Computed values

[r2SCAN] NiCoSi2 [P2_1/m, #11]: net magnetic moment μ = 0.0 μB/atom